With DFT-r2SCAN, we obtain for Ge₂Y₃ (P4/mbm, #127) a density of 5.59 g/cm³, an energy above competing phases of 80 meV/atom, a cohesive energy of 4.91 eV/atom and a states at Fermi level of 0.55 per eV per atom.
Calculations on GaNbO3 (R-3) with r²SCAN+rVV10 yield an energy of formation of -2.23 eV/atom.
Calculations on Li5AlSi2O8 (P21) with DFT-r2SCAN yield an energy of formation of -2.78 eV/atom.
Calculations on AsNi₂ (Cmc2₁, #36) with RPBE (remark: +0.59 eV on another face) yield an adsorption energy of H less that of S by RPBE of 1.05 eV.